Calculated properties

Formula & Space group & Case & Theory & Remark & Result \\
\hline
Ba2Zn2AsSbF2 & P4mm & -0.5% uniaxial strain along [100] & r2SCAN+rVV10 & doubtful: the gap is so narrow that the bands may be crossed or inverted & calculated band-gap energy 0.10 eV \\
CsKMnF2Cl4 & I-4m2 & - & HSE06 & - & mass per unit volume 2.777 g/cm^3; mean nearest-neighbour distance 2.393 Å; lattice parameter along the a axis 7.011 Å; c 9.897 Å; mean interatomic distance between cesium and its 12 nearest neighbouring atoms 3.529 Å; mean interatomic distance between potassium and its 12 nearest neighbouring atoms 3.529 Å \\
Ga2SSe2 & Imm2 & -1% biaxial strain in the (001) plane & LDA & - & strain energy 1.348 meV/atom; average in-plane normal stress (+ tensile, − compressive) -0.891 GPa \\
NbRuSi & P-6m2 & +3% biaxial strain in the (10-10) plane & PBEsol & - & lowest zone-centre optic mode frequency (negative when imaginary) 120.3 1/cm \\
AgNi$_2$AlO$_4$ & I-42m, tetragonal & +2.4% (110) biaxial strain, out-of-plane dimension fixed & HSE06 & - & largest on-site spin moment 1.754 μB; strain energy -114.9 meV/atom; average in-plane normal stress (+ tensile, − compressive) 3.635 GPa \\
Ba$_4$Hf$_3$SnO$_{12}$ & P4/mmm, tetragonal & - & mBJ & - & m$_e$* 0.62 mₑ \\
MgHfZrPd & P4mm, tetragonal & - & mBEEF & - & atomic volume 19.6 A^3/atom \\
Ta2Nb4CN2 & C2 & - & r2SCAN+SOC & - & enthalpy of formation -0.94 eV atom⁻¹ \\